According to r²SCAN, SrCu2Zn9 [I41/amd] has a permittivity at 633 nm (ε1) of -12 and a permittivity at 633 nm (ε2) of 29.

At the r²SCAN level, AgGa₅ [P4/mmm] shows a permittivity at 633 nm (ε1) of -49 and a permittivity at 633 nm (ε2) of 25.

At the r²SCAN level, YIr₂Al₁₀ [Cmcm] shows a permittivity at 633 nm (ε1) of 7.9 and a permittivity at 633 nm (ε2) of 32.

According to r²SCAN, Hf₂CuSi [P2₁/m] has a permittivity at 633 nm (ε1) of -1.5 and a permittivity at 633 nm (ε2) of 14.

At the r²SCAN level, Nb12AlSn3 [Pmmm] shows a permittivity at 633 nm (ε1) of 2.2 and a permittivity at 633 nm (ε2) of 26.

According to r²SCAN, TaFe [Pm-3m] has a permittivity at 633 nm (ε1) of 6.5 and a permittivity at 633 nm (ε2) of 25.

According to r2SCAN+rVV10, La8AsSe4S3 [R-3m] has a permittivity at 633 nm (ε1) of -0.74 and a permittivity at 633 nm (ε2) of 1.9.

At the r²SCAN level, Y₂NiRuAl [Imm2] shows a permittivity at 633 nm (ε1) of 4.1 and a permittivity at 633 nm (ε2) of 19.

According to r²SCAN, VMoIr2 [P4/mmm] has a permittivity at 633 nm (ε1) of 6.9 and a permittivity at 633 nm (ε2) of 35.

According to r²SCAN, In₂Sn₇ [P-31m] has a permittivity at 633 nm (ε1) of -40 and a permittivity at 633 nm (ε2) of 27.

According to r2SCAN+rVV10, La6SbP2S3 [C2/m] has a permittivity at 633 nm (ε1) of 5.7 and a permittivity at 633 nm (ε2) of 2.4.

At the r²SCAN level, TiNi₂Pt [Cmcm] shows a permittivity at 633 nm (ε1) of 7.2 and a permittivity at 633 nm (ε2) of 48.

At the r²SCAN level, Fr₂NaHgF₆ [Fm-3m] shows a permittivity at 633 nm (ε1) of 2.8 and a permittivity at 633 nm (ε2) of 0.93.

According to r²SCAN, Sc₂CoCu [P4/mmm] has a permittivity at 633 nm (ε1) of 2.2 and a permittivity at 633 nm (ε2) of 12.

At the r2SCAN+U level, Rb₃Mn₄F₁₂ [Im-3m] shows a permittivity at 633 nm (ε1) of 1.2 and a permittivity at 633 nm (ε2) of 0.07.

At the r²SCAN level, YNpAs₂ [P4/mmm] shows a permittivity at 633 nm (ε1) of 7.5 and a permittivity at 633 nm (ε2) of 8.1.

According to r²SCAN, Sr₃Rh₄Zn₄ [I-43m] has a permittivity at 633 nm (ε1) of -8.8 and a permittivity at 633 nm (ε2) of 17.

At the r²SCAN level, Pr3Pt2 [R-3] shows a permittivity at 633 nm (ε1) of -7.1 and a permittivity at 633 nm (ε2) of 18.

At the r²SCAN level, Y₃IrAu₂In₃ [P-62m] shows a permittivity at 633 nm (ε1) of 6.7 and a permittivity at 633 nm (ε2) of 18.

At the r²SCAN level, YGa2Al [P4/mmm] shows a permittivity at 633 nm (ε1) of -7.4 and a permittivity at 633 nm (ε2) of 41.

According to r²SCAN, CrCo2Ir [Cmcm] has a permittivity at 633 nm (ε1) of -2.4 and a permittivity at 633 nm (ε2) of 47.

According to r²SCAN, Sc₆Ni₁₆Ga₇ [Fm-3m] has a permittivity at 633 nm (ε1) of -7.0 and a permittivity at 633 nm (ε2) of 17.

According to r²SCAN, CaNi₅Ga₇ [Imm2] has a permittivity at 633 nm (ε1) of -4.5 and a permittivity at 633 nm (ε2) of 15.

According to r²SCAN, Y₂AuGa [Amm2] has a permittivity at 633 nm (ε1) of -2.1 and a permittivity at 633 nm (ε2) of 17.